{"compound": "Ti2Rh", "space_group": "Fd-3m", "method": "LDA", "average DOS within approximately ±0.2 eV of the Fermi level [states/eV per atom]": 1.763}
{"compound": "TaIr", "space_group": "P4/mmm", "system": "+0.5% uniaxial strain along [100]", "method": "mBEEF", "average DOS within approximately ±0.2 eV of the Fermi level [states/eV per atom]": 0.683, "⟨vF⟩ [10⁵ m/s]": 6.756, "ΔE vs. the undeformed cell [meV per atom]": 0.415, "applied uniaxial stress (σ > 0 for tension) [GPa]": 1.911}
{"compound": "ScCu₄Cd", "space_group": "F4̄3m", "system": "(110)-plane biaxial strain: -1.2%", "method": "r2SCAN+SOC", "average DOS within approximately ±0.2 eV of the Fermi level [states/eV per atom]": 0.471, "ΔE vs. the undeformed cell [meV per atom]": 3.107, "mean in-plane stress (negative in compression) [GPa]": -2.995}
{"compound": "TiW", "space_group": "Fd3̄m", "system": "lattice fixed to that of VW", "method": "r2SCAN", "average DOS within approximately ±0.2 eV of the Fermi level [states/eV per atom]": 1.301, "⟨vF⟩ [10⁵ m/s]": 4.658}